We ran r2SCAN on r2SCAN+rVV10 geometries on one H2 molecule in a-Ta₂O₅ (guest in the most stable position of one cell, its centre 2.66 Å from the nearest atom of the empty glass, nearest guest–host pair H–O at 2.41 Å) (remark: not checked against measurements; a learned potential made the glass) and found that its dissolution energy (referenced to the free gas, negative if favorable) is -0.02 eV.

When an extra Ru atom in hydrogenated amorphous silicon carbonitride (SiCN:H) with 39% H (charge 0, mean over cells' lowest sites) is calculated with DD-PBE0 on r2SCAN geometries (remark: not checked against measurements; the glass is a bond-switching model; the glass settled further in some cells), the solution energy referenced to the isolated Ru atom is -3.20 eV.

When a Co_{Ti} center in TiAl₃ in I4/mmm is calculated with PBEsol on r2SCAN geometries (remark: not checked against measurements), the solution energy of Co relative to bulk Co and bulk Ti is 1.36 eV.

When one HF molecule in BPSG oxide with atomic ratios B/Si = 3/14 and P/Si = 2/14 (simulation cell Si₂₈B₆P₄O₇₅) (guest in the most stable position of one cell, its centre 2.52 Å from the nearest atom of the empty glass, nearest guest–host pair H–O at 1.61 Å) is calculated with r2SCAN+rVV10 (remark: not checked against measurements; the glass is a bond-switching model; for the intact gas, which may also react with the glass), the dissolution energy (referenced to the free gas, negative if favorable) is -0.70 eV and the zero-point correction to the dissolution energy is 0.07 eV.